Within the RPA on formation and cohesion (on r2SCAN's orbitals), monoclinic Sc5O7 (C2/m) is found to have an ACFDT-RPA formation energy of -3.66 eV per atom and a RPA cohesive energy of 6.73 eV per atom. Within DFT-r2SCAN, a (1 1 0)-oriented half-Heusler MgPtSb surface (F-43m) is found to have a work function of 4.41 eV. Within r2SCAN+rVV10, the (100) surface of CrAsO4 (Pnma) (remark: about 1.4 eV more on a face of like energy; a learned potential puts a cut that couldn't be used 0.24 J/m² lower) is found to have an electron affinity at the semilocal level of 3.47 eV and a VBM depth below vacuum (semi-local functional) of 5.91 eV. hexagonal Hf2TiN3 (P63/mmc) was studied in DFT-r2SCAN, where its net magnetization equals 0.00 μB per atom. Within DFT-r2SCAN, cubic Sc3HgO (Pm-3m) is found to have a net magnetization of 0.00 μB per atom. The Cl interstitial in orthorhombic Ti4GaN2 (Cmcm) was studied in DFT-r2SCAN, where its Cl-induced change in net cell magnetic moment (one atom added) equals 0.00 μ_B. orthorhombic Ba2MnO4 (Pnma) was studied in DFT-r2SCAN, where its formation enthalpy equals -2.61 eV per atom. a (0 1 0)-oriented orthorhombic Ti6Ge5 surface (Ibam) was studied in DFT-r2SCAN (remark: on (010), next to Ti), where its r2SCAN activation energy for dissociation of adsorbed H2 equals 0.12 eV and its E_TS for H2 dissociation in r2SCAN equals -0.27 eV. orthorhombic Sc3InS6 (Fdd2) was studied in HSE06 with spin-orbit coupling, where its calculated VBM–CBM gap equals 2.28 eV. trigonal KNiIO6 (P312) was studied in r2SCAN+U, where its net magnetization equals 0.00 μB per atom. Within DFT-r2SCAN, cubic Co4Ga3Ge (Im-3m) is found to have an average surface energy of the equilibrium crystal shape of 1.35 J/m^2, a flatness of the equilibrium crystal shape of 1, an elongation of the Wulff polyhedron of 1 and a ΔE_f (5 nm particle) of 0.008 eV per atom. monoclinic Ba2Zn2(PO4)2(SeO3) (P21/c) was studied in DFT-r2SCAN, where its shear modulus of elasticity equals 27 GPa and its Young's modulus equals 70 GPa.